Computed values

Compound; Case; Method; Remark; Result
α-cristobalite SiO2(101) with 4.9 single Si-OH groups per nm²; "reaction O-SiMe3* + WF6 → O-WF5* + SiMe3F (inhibitor's displacement; following O-H* + SiMe3(NMe2) → O-SiMe3* + HNMe2; the grafted Si is bonded to one O of the surface), 1.63 nm² surface cell"; r2SCAN+rVV10; "not checked against measurements; a higher saddle may lie on the way"; "activation barrier (from the adsorbed state) 1.63 eV; transition-state energy (relative to the separated reactants) 1.20 eV; reverse barrier (from the adsorbed products) 2.00 eV; overall barrier (largest rise from any state to a later one, desorption included) 1.63 eV"
H/Si(100)-(2×1) at one H per dimer atom; reaction SiH3(NSi2H6) → SiH3* + NSi2H6* (opening one of the surface's Si-Si bonds), 1.18 nm² supercell; optB88-vdW//r2SCAN+rVV10; r2SCAN+rVV10 missed its lab check on barriers; "activation barrier (from the adsorbed state) 1.85 eV; transition-state energy (relative to the separated reactants) 1.27 eV"
amorphous Al2O3 with 7.2 OH per nm²; "reaction O-[C4H12NSi]* + Mo(NtBu)2(NMe2)2 → O-Mo(NtBu)2(NMe2)* + [C4H12NSi]NMe2 (Mo(NtBu)2(NMe2)2 = bis(tert-butylimido)bis(dimethylamido)molybdenum) at a full inhibitor layer of bis(dimethylamino)dimethylsilane (bound by SiMe2(NMe2)2 + H* → SiC4H12N* + C2H7N; 1.8 per nm²), less one molecule per cell,, 1.11 nm² cell"; optB88-vdW//r2SCAN+rVV10; "not checked against measurements; an unconfirmed saddle; crowded by its periodic images; one patch of a glass that a learned potential made; other bonds change too; the slab has a lower form"; activation barrier (from the adsorbed state) 1.74 eV
clean Si(001)-2×1, with its top three layers of Ge; "reaction SiH2Cl2(g) → SiH2Cl* + Cl* (dissociative adsorption; the two halves go to facing atoms of two dimer rows) at whichever two nearby dimer atoms give the lowest path (bare Ge and bare Ge), 2.36 nm² cell"; r2SCAN+rVV10; "this method missed its lab check on barriers; no saddle was found; the barrier from the intact adsorbed state is unknown"; activation barrier (from the start of the path) 0.00 eV
otherwise H-covered diamond(001)-2×1; "reaction C2H4(g) → C2H4* (addition to dangling bonds; one C atom bonds to the bare site) at a bare C atom, a neighbouring C bears H, 1.01 nm² cell"; rev-vdW-DF2//r2SCAN+rVV10; r2SCAN+rVV10 missed its lab check on barriers; "activation barrier (from the adsorbed state) 0.08 eV; transition-state energy (relative to the separated reactants) -0.09 eV; reverse barrier 0.93 eV; overall barrier (largest rise from any state to a later one) 0.08 eV"
a-HfO2 with an areal fluorine density of 6.7×10¹⁴ cm⁻²; ligand transfer F* + HCOOH → HCOO* + HF, which hands HCOO to a top Hf atom (originally bonded to 5 F and 1 O), 1.19 nm² surface cell; r2SCAN+rVV10; "this method missed its lab check on barriers; a lower path may exist; one patch of a glass that a learned potential made; the barrier may be largely the molecule's release from another site; the surface is metastable, as it has a lower form"; "activation barrier (from the adsorbed state) 1.13 eV; transition-state energy (relative to the separated reactants) -0.36 eV; reverse barrier (from the adsorbed products) 0.45 eV; overall barrier (largest rise from any state to a later one, desorption included) 1.41 eV"
(0001) surface of β-Si3N4 covered by 6.0 NH2 and 6.0 NH per nm²; "reaction N-Hf(NEtMe)3* + N2H4 → N-Hf(NEtMe)2(NHNH2)* + HNEtMe (co-reactant's ligand exchange; following N-H* + Hf(NEtMe)4 → N-Hf(NEtMe)3* + HNEtMe; the grafted Hf is bonded to one NH and one NH2 of the surface), 1.50 nm² surface cell"; ωB97M-V//r2SCAN+rVV10; "r2SCAN+rVV10 missed its lab check on barriers; a higher saddle may lie on the way"; "activation barrier (from the adsorbed state) 1.18 eV; transition-state energy (relative to the separated reactants) 0.42 eV; reverse barrier (from the adsorbed products) 0.73 eV"
Ge0.875Sn0.125 (001) 2x1, clean, fully strained to Ge, in-plane strain −1.9%; reaction GeH4(g) → GeH3* + H* (dissociative adsorption) at the two atoms of one dimer (bare Ge and bare Ge), 2.56 nm² surface cell; rev-vdW-DF2//r2SCAN+rVV10; "r2SCAN+rVV10 missed its lab check on barriers; one random arrangement of the alloy"; "activation barrier (from the adsorbed state) 0.69 eV; transition-state energy (relative to the separated reactants) 0.39 eV; reverse barrier 1.66 eV; overall barrier (largest rise from any state to a later one) 0.69 eV"
vitreous ZrSiO4; reaction Si-O + H2O → Si-OH + H-O of one molecule with one Si-O bond, single typical site, bond length 1.64 Å, target Si coordination: 4 O, leaving O coordination: 1 Si and 2 Zr, angles to the bond at O: 113°, 132°; rev-vdW-DF2 on r2SCAN+rVV10 geometries; "barely checked against measurements; a learned potential made the glass; other bonds change too; probably about 0.2 eV too low, to judge by coupled cluster on molecules; the search is unsure in glasses with a metal; the highest of 3 saddles; the H passes by way of another atom; includes the molecule's move from another atom, where it may react more easily; a higher saddle may lie on the way"; activation barrier (from the molecule's lowest state beside the bond) 2.02 eV
bare copper(111); reaction SiMe3(NEt2) → SiMe3* + NEt2* (SiMe3(NEt2) = (diethylamino)trimethylsilane), 0.88 nm² supercell; r2SCAN+rVV10; "this method missed its lab check on barriers; crowded by its periodic images"; "activation barrier (from the adsorbed state) 1.91 eV; transition-state energy (relative to the separated reactants) 1.01 eV"
Ti(0001) with a terrace I coverage of 0.8 nm⁻²; etch step *TiI + *I → TiI2(g) (the Ti is an adatom, and takes I from the terrace), 1.19 nm² surface cell; RPBE//r2SCAN+rVV10; "not checked against measurements; its electronic state is in doubt; r2SCAN+rVV10's magnetism here may be an artefact; the saddle may be that of another motion"; "activation barrier 0.09 eV; reverse barrier (from the adsorbed products) 0.09 eV"
amorphous Ta2O5 with 4.7 OH per nm², carrying the product of O-H* + Ru(dmbd)(CO)3 → O-Ru(CO)3(dmbd·H)*; reaction Ru(CO)3(dmbd·H)* + H2 → RuH(CO)3* + dmbd·H2, 1.27 nm² cell; HSE06-D3(BJ)//r2SCAN+rVV10; "not checked against measurements; a higher saddle may lie on the way; one patch of a glass that a learned potential made; the precursor's own reaction is doubtful; the slab has a lower form"; "activation barrier (from the adsorbed state) 0.61 eV; transition-state energy (relative to the separated reactants) 0.47 eV"
AlN(0001) fully covered by NH2 and NH3 in a 3:1 ratio, one per top Al site; reaction N-H* + Hf(NEtMe)4 → N-Hf(NEtMe)3* + HNEtMe (Hf(NEtMe)4 = tetrakis(ethylmethylamido)hafnium), 1.00 nm² supercell; rev-vdW-DF2//r2SCAN+rVV10; "r2SCAN+rVV10 missed its lab check on barriers; crowded by its periodic images; the polar slab has an unscreened field"; "activation barrier (from the adsorbed state) 1.07 eV; transition-state energy (relative to the separated reactants) 0.18 eV"
hydroxylated monoclinic ZrO2(001) surface with a bridging OH density of 7.5 nm⁻²; reaction O-H* + AlMe2Cl → O-AlMeCl* + CH4 (first ligand exchange), 1.07 nm² surface cell; RPBE//r2SCAN+rVV10; r2SCAN+rVV10 missed its lab check on barriers; "activation barrier (from the adsorbed state) 0.59 eV; transition-state energy (relative to the separated reactants) -0.10 eV; reverse barrier (from the adsorbed products) 1.25 eV"
clean GaN(000-1)-2×2 with Ga adatoms; "reaction H2(g) → H* + H* (dissociative adsorption; H goes to the N rest atom and H to the Ga adatom) at an adatom and the nearest rest atom (bare Ga and bare N), 1.05 nm² cell"; RPBE//r2SCAN+rVV10; r2SCAN+rVV10 missed its lab check on barriers; "activation barrier (from the adsorbed state) 0.39 eV; transition-state energy (relative to the separated reactants) 0.40 eV; reverse barrier 2.93 eV"
pristine TiN(100); "reaction Mo(NtBu)2(NMe2)2 → C12H29MoN4* + H* (by C-H scission, with the H going to the surface's N; Mo(NtBu)2(NMe2)2 = bis(tert-butylimido)bis(dimethylamido)molybdenum), 1.78 nm² supercell"; rev-vdW-DF2//r2SCAN+rVV10; "r2SCAN+rVV10 missed its lab check on barriers; other bonds change too"; "activation barrier (from the adsorbed state) 1.84 eV; transition-state energy (relative to the separated reactants) -1.67 eV"
Si0.75Ge0.25(001)-(2×1) at the Si in-plane lattice parameter (ε = −1.0%), otherwise clean; reaction H* + H* → H2(g) (recombinative desorption) at the two atoms of one dimer (Si-H and Ge-H), 2.36 nm² surface cell; r2SCAN+rVV10; "this method missed its lab check on barriers; a higher saddle may lie on the way; one random arrangement of the alloy; other bonds change too; the surface rearranged as it relaxed"; "activation barrier 2.02 eV; reverse barrier (from the adsorbed products) 0.49 eV"
a-TiO2 (4.1 OH/nm²); "reaction BuSH → SBu* + H* (by S-H scission; BuSH = butanethiol), 1.46 nm² supercell"; rev-vdW-DF2//r2SCAN+rVV10; "r2SCAN+rVV10 missed its lab check on barriers; one patch of a glass that a learned potential made"; "activation barrier (from the adsorbed state) 0.34 eV; transition-state energy (relative to the separated reactants) -0.64 eV"
fluorinated silicate glass (SiOF) containing 7 at.% F (Si36F8O68 cell); reaction Si-O + HF → Si-F + H-O of one molecule with one Si-O bond, at the bond giving the lowest saddle point located; PBE0-D3(BJ) on r2SCAN+rVV10 geometries; "barely checked against measurements; the glass is a bond-switching model; probably about 0.2 eV too low, to judge by coupled cluster on molecules; the attacked bond doesn't fully break"; activation barrier (from the molecule's lowest state beside the bond) 1.04 eV